DFT results

cubic Ge in Fd-3m ((111)[1-10] shear loading, all other σij = 0) was studied in RPBE (remark: not checked against measurements), where its critical engineering shear strain at the stress peak equals 24.5 %.